Task: estimate the ωB97M-V/SMD//B3LYP-D4 result for Si-Si bond oxidation by peracetic acid in water (Si cluster model SiH2(OH)-SiH(SiH3)2) (stepwise oxidation mechanism, 3 additional explicit waters, etchant concentration 1 mol/L) (remark: this method missed its lab check).
Answer: largest free energy barrier at 25 °C measured from the reactants or any preceding minimum 80.7 kJ mol⁻¹, log10 k (Eyring, per bond, k in s⁻¹, 25 °C, 1 M etchant) -1.3 and log_10 of the per-bond second-order Eyring rate constant (M⁻¹ s⁻¹) at 25 °C in the dilute limit -1.3

Q: What does ωB97M-V//ωB97X-D3(BJ) give for gaseous AlH(SMe) (name: hydrido(methanethiolato)aluminium)?
A: The Al 3p character of the excess-electron orbital in the relaxed anion is 41 %, the Al 3s character of the excess-electron orbital in the relaxed anion is 35 %, the S 3p character of the excess-electron orbital in the relaxed anion is 9 %, the H 1s character of the excess-electron orbital in the relaxed anion is 9 %, the fraction of the relaxed anion's excess-electron orbital outside the occupied free-atom shells is 5 % and the r.m.s. radius of the attached electron's orbital in the geometry-optimised anion is 2.1 angstrom.

Task: estimate the PBEsol ΔSCF on r2SCAN+rVV10 geometries result for a Co atom (in C4CoO4; bonded to 4 C, and to Si of the surface; Co-C 1.75 to 2.02 Å, Co-surface Si 2.28 Å) of reacted Co2(CO)8 (split into 2 × C4CoO4 (on Co and Si)) on clean CoSi2(111) with the surface stacking sequence Si/Co/Si (θ = 0.91 nm⁻²) (remark: its lab check passed, but had no case like this; its calibration, in a metal, may not carry over; other products may be lower; less sure for a transition metal in a compound).
Answer: Co 2p3/2 core-level binding energy (CLBE, Fermi-level reference, aligned to one measured peak) 779.70 eV

Task: estimate the RPA@PBEsol//r2SCAN+rVV10 result for HCl adsorbed on fluorinated rutile SnO2(110), with 4.7 terminal F and 4.7 bridging F per nm² (coverage 0.78 per nm², intact) (remark: not checked against measurements; depends on the slab's thickness).
Answer: Ead (negative values indicate attraction to the surface) -0.15 eV

Q: What does CCSD(T)//ωB97X-D3(BJ) give for the gas-phase dissociative ionization e⁻ + GeMeI3 → GeI3 + CH3⁺ + 2 e⁻ (remark: not checked against measurements)?
A: The reaction threshold energy from thermochemistry at 0 K is 12.82 eV.

Q: What does ωB97M-V/SMD//B3LYP-D4 give for the aqueous oxidation of the Si-Si bond of SiH2(OH)-SiH2SiH3 (a cluster model of silicon) by HO2⁻ (3 further explicit waters, etchant at 1 mol/L, multistep oxidation) (remark: this method missed its lab check)?
A: The gas-phase electronic contribution to the activation free energy at 25 °C is 27.2 kJ mol⁻¹, the continuum solvation contribution to the Gibbs energy of activation at 25 °C is -1.5 kJ mol⁻¹, the zero-point energy contribution to the Gibbs free energy of activation at 25 °C is -2.1 kJ mol⁻¹, the thermal enthalpy component of the free energy barrier at 25 °C is -1.0 kJ mol⁻¹ and the entropy term (-TΔS) of the free energy barrier at 25 °C is 1.1 kJ mol⁻¹.

Q: What does ωB97M-V//PBE0-D3(BJ) give for the gas-phase reaction Ti(C5Me5)(OtBu)3 → Ti(C5Me5)(OH)(OtBu)2 + Me2C=CH2 (remark: not checked against measurements)?
A: The HTS − H_reactants at 298 K, single step is 230.6 kJ mol⁻¹, the GTS − G_reactants at 298 K and 1 bar, single step is 230 kJ mol⁻¹, the GTS − G_reactants at 500 K and 1 bar, single step is 229 kJ mol⁻¹ and the GTS − G_reactants at 700 K and 1 bar, single step is 228 kJ mol⁻¹.

Q: What does r2SCAN+rVV10 give for the 180° DW on (10-10) in wurtzite-type Al0.833Ga0.167N (IDB* zigzag inversion boundary, a single random decoration of 216 lattice sites) (remark: not checked against measurements)?
A: The wall energy is 274 mJ/m² and the average Peierls-type barrier for one-step motion of a flat domain wall is 563 mJ/m².

Q: What does r2SCAN+rVV10 give for wurtzite AlN alloyed with B at 8.33% of cation sites, where B-containing and B-free basal cation planes alternate (single-domain configuration, supercell of Al44B4N48, σij = 0 for all components) (remark: this method missed its lab check)?
A: The d33 is 4.7 pm/V, the d31 is -1.9 pm/V, the d15 is -1.5 pm/V and the film piezoelectric modulus d33,f under substrate clamping, along c is 3.66 pm/V.

Q: What does r²SCAN give for Si on In's site at the I1 stacking fault on (0001) in InN (P63mc) (charge +1)?
A: The net atomic charge of Si from Bader analysis, site nearest the fault plane is 3.09 e, the d_min(Si–X) at the site nearest the fault plane, X = any neighboring atom is 1.807 angstrom, the Bader charge on Si in the bulk-like region far from the fault is 3.10 e and the Si nearest-neighbour distance far from the fault plane is 1.804 angstrom.

Q: What does ωB97M-V//ωB97X-D3(BJ) give for bond cleavage in gaseous MoH(CO)3⁻ yielding Mo(CO)3⁻ and a neutral H atom (remark: not checked against measurements; unsure, as CCSD(T) disagrees)?
A: The reaction energy for dissociation at 0 K is 3.55 eV.

Q: What does r2SCAN+rVV10 give for an unsupported monoclinic θ-Al2O3(100) film (C2/m, 6 cation layers) (indexed with a = 11.8 Å, b = 2.9 Å, c = 5.6 Å, slab cell relaxed in plane, per-area values normalized to the as-cut area, no adsorbates) (remark: not checked against measurements)?
A: The surface energy σ (mean of both faces) is 1.0 J/m2, the energy relative to the bulk α (corundum, R-3c) phase is 240.9 meV per cation, the energy of the crystal that it was cut from relative to the bulk α (corundum, R-3c) phase is 76.9 meV per cation and the abs. face-to-face vacuum-level offset is 0.00 eV.

Q: What does LAK on r2SCAN geometries give for a Zn atom (bonded to 4 O; 2.97 Å from the defect) at interstitial H (charge -1; as a hydroxyl; nearest metals Zn at 2.5 Å, Ga at 2.8 Å, In at 2.9 Å, Zn at 3.0 Å and Ga at 3.1 Å) in a-InGaZnO4 (cooling rate 270 K/ps) (remark: such values missed their lab check; a learned potential made the glass; metals trap two of the electrons, and in HSE06 such forms are almost never as stable as charge +1; includes a lasting rearrangement of the glass)?
A: The ⁶⁷Zn NQCC (C_Q) is 22.3 MHz.

Task: estimate the RPBE//r2SCAN+rVV10 result for the etch step (*O)2SiF2 + HF(g) + H2O(g) → (*O)SiF3 + *OH + H2O(g) (HF breaking the Si-O back bond, with H2O as the proton's relay; once the site has reacted with 1 HF) on amorphous SiO2 slab with an areal density of 4.1 OH per nm² (initial bond lengths at one Si site: Si–F 1.57 and 1.58 Å, Si–O 1.59 and 1.61 Å, cell area 1.45 nm²) (remark: r2SCAN+rVV10 missed its lab check on barriers; one patch of a glass that a learned potential made; one site of one small amorphous model; the surface is metastable, as it has a lower form).
Answer: intrinsic activation energy (relative to the adsorbed reactant) 0.78 eV, ETS − E_separated reactants 0.00 eV, reverse activation energy from the adsorbed products 0.54 eV and effective activation energy Ea,eff (largest uphill climb from any state to a later one, desorption included) 0.93 eV

Q: What does ωB97M-V//ωB97X-D3(BJ) give for the gas-phase dissociative ionization e⁻ + SiEtF → SiEt + F⁺ + 2 e⁻ (remark: not checked against measurements)?
A: The reaction threshold energy from thermochemistry at 0 K is 23.80 eV.

Q: What does HSE06 give for C_{Ti} in tetragonal PbTiO3 (remark: a charge may not be stable; the host's gap is unsure)?
A: The transition level (0/2+) above Ev is 0.10 eV and the transition level (0/2+) below Ec is 3.05 eV.

Q: What does rev-vdW-DF2 give for an antiparallel bilayer of GaS on H-MoTe2 in AbA AccA stacking (stacking sequence read from the bottom up, capital letters denote anions, lattice-matched by strain) (remark: not checked against measurements; sensitive to the choice of valence shells)?
A: The energy relative to AbA BaaB stacking is 70.78 meV per unit cell and the interlayer gap Δz between the interfacial atomic planes is 3.934 angstrom.

Q: What does r2SCAN+rVV10 give for antipolar orthorhombic (Pbca) ZrO2 co-doped with 6.25 cat.% Gd and 6.25 cat.% Nb (zero stress, one Zr28Gd2Nb2O64 special quasirandom structure (SQS))?
A: The mean Bader net atomic charge on gadolinium is 2.21 e, the mean Bader net atomic charge on zirconium is 2.69 e, the mean Bader net atomic charge on niobium is 2.88 e and the mean Bader net atomic charge on oxygen is -1.33 e.

Q: What does ωB97X-D3(BJ) give for gaseous ZrF2(NH2)⁻ (singlet, anion of: amidodifluorozirconium)?
A: The ZPE is 0.725 eV, the lowest harmonic frequency is 95 cm⁻¹ and the largest harmonic wavenumber is 3655 cm⁻¹.

Task: estimate the r2SCAN+rVV10 result for wurtzite ZnO with Be on 25% of the cation sites ((0001) film at +2% biaxial strain, one quasi-random Zn36Be12O48 cell).
Answer: effective coordination number of Zn 4.0, mean bond length of zinc atoms 1.973 angstrom, effective coordination number of Be 3.9, mean bond length of beryllium atoms 1.699 angstrom, effective coordination number of O 3.4 and mean bond length of oxygen atoms 1.858 angstrom

Task: estimate the optB86b-vdW result for bilayer SnS2 (antiparallel, AbC AcB stacking) (with -2% biaxial strain applied, stacking notation starts at the bottom, capitals mark anions) (remark: not checked against measurements; sensitive to the choice of valence shells).
Answer: interlayer gap Δz between the interfacial atomic planes 2.994 angstrom

Task: estimate the r2SCAN+rVV10 result for wurtzite AlN with Mg on 25% of the cation sites and W on 8.33% of the cation sites (stress-free, one quasi-random Al32Mg12W4N48 cell, single domain) (remark: this method missed its lab check).
Answer: d33 10.8 pm/V, d31 -3.9 pm/V, d15 -3.0 pm/V and film piezoelectric modulus d33,f under substrate clamping, along c 7.46 pm/V

Task: estimate the HSE06 result for C on O's site in monoclinic ZrO2 (P21/c) (charge +2, spin 1, on the O site with 3 Zr at a mean 2.09 Å, about C1 symmetry, nucleus: Zr with 6 O at 2.03 to 2.32 Å and 1 C at 2.44 Å, 2.44 Å from the atom with the most spin) (remark: this charge is never the stable one; the ground state is unsure).
Answer: f-orbital spin population in the atom's PAW sphere 0.002 electrons

Q: What does PBE0-D3(BJ)//ωB97X-D3(BJ) give for the gas-phase dissociative ionization e⁻ + IrH(PF3)4 → IrH(PF3)3⁺ + PF3 + 2 e⁻ (remark: not checked against measurements)?
A: The reaction threshold energy from thermochemistry at 0 K is 10.25 eV.

Q: What does HSE06 on r2SCAN+rVV10 geometries give for bilayer ZrSe2 (antiparallel, AbC AcB stacking) (with -4% biaxial strain applied, stacking notation starts at the bottom, capitals mark anions) (remark: not checked against measurements)?
A: The calculated band gap is 0.5 eV.

Task: estimate the r2SCAN ΔSCF on r2SCAN+rVV10 geometries result for a Si atom (bonded to 2 H and 2 N, and to 2 Ni of the surface) of intact adsorbed SiH2(NMe2)2 on bare, unpassivated NiSi(010) (space group No. 62, Pnma setting, b shortest) (θ = 0.89 nm⁻²) (remark: not checked against measurements; the thin slab distorts; the surface is metastable, as it has a lower form).
Answer: core-level Si 2p3/2 binding-energy shift (relative to Si bonded to 2 H and 2 N in gaseous SiH2(NMe2)2, after adding the adsorbate-free surface's work function) -0.48 eV, initial-state part of the Si 2p3/2 shift (relative to Si bonded to 2 H and 2 N in gaseous SiH2(NMe2)2, after adding the adsorbate-free surface's work function) 2.33 eV and final-state (screening) part of the Si 2p3/2 shift (relative to Si bonded to 2 H and 2 N in gaseous SiH2(NMe2)2, after adding the adsorbate-free surface's work function) -2.81 eV

Q: What does ωB97M-V//ωB97X-D3(BJ) give for the gas-phase dissociation Ru(PhEt)(C4H6)⁻ → Ru(C4H6)⁻ + PhEt (PhEt: ethylbenzene, ligand: butadiene) (remark: not checked against measurements; the ion is at best metastable)?
A: The reaction energy for dissociation at 0 K is 2.20 eV.

Task: estimate the rev-vdW-DF2 result for RuO(CH3)F3 adsorbed on the Ru (0001) facet (remark: this method missed its lab check).
Answer: formation energy w.r.t. Ru(s) + CH4(g) + HF(g) + H2O(g) + H2(g) 0.55 eV

Task: estimate the r²SCAN result for Ir substituted at the Ru position in non-crystalline Ru50Zr50 (sample mean, one value per site) (remark: this method missed its lab check; a learned potential made the glass; sites were chosen for an easy hop of the host's atom).
Answer: difference in vacancy-mediated diffusion activation energy from Ru self-diffusion, taken as barrier difference less vacancy binding energy 0.11 eV

Q: What does r²SCAN give for an O atom (bonded to 4 In; 3.26 Å from the defect) (the higher in coupling of 2 such) at interstitial H (charge -1; as H on metal; nearest metals In at 1.8 Å, In at 1.9 Å, Ga at 2.8 Å, Ga at 3.0 Å and Ga at 3.7 Å) in amorphous indium gallium oxide with an atomic In:Ga ratio of 3:1 (remark: such values missed their lab check; a learned potential made the glass; usually not the lowest form at this charge)?
A: The oxygen-17 quadrupolar coupling C_Q is 2.27 MHz and the electric-field-gradient (EFG) asymmetry η is 0.55.

Q: What does DD-RSH-CAM give for Ti_{i} in HfZrO4 (No. 65) (remark: a lower state may be missing; the carriers may be the host's own; a charge may not be stable; a further charge may be stable; this method missed its lab check)?
A: The lowest value of q among the stable charge states is -2 e.

Task: estimate the r2SCAN+rVV10 result for the reaction Hacac → C5H7O2* + H* (by C-H scission, with the H going to the surface's N; Hacac = acetylacetone (enol)) on pristine (100) surface of TiN (1.16 nm² surface unit cell) (remark: this method missed its lab check on barriers).
Answer: Ea from the adsorbed state 1.50 eV and energy of the transition state with respect to the separated reactants -0.69 eV